First-principles data

compound  space group  theory  result
L12 Mg₃In  Pm3̄m, no. 221  PET-OMat-S (machine-learned potential)  G_Hill 15.55 GPa; VRH-averaged elastic modulus E 40.74 GPa; elastic constant C11 51.55 GPa; elastic constant C12 27.79 GPa; elastic constant C44 18.63 GPa; νH 0.310
ordered Mg₀.₇₅Zn₀.₂₅O  Cmmm, no. 65  GGA-PBEsol  G_Hill 105.8 GPa; VRH-averaged elastic modulus E 261.8 GPa; relative total energy (R3̄m phase taken as zero) -2.74 meV/atom; νH 0.238; polycrystalline longitudinal sound velocity 8.315 km/s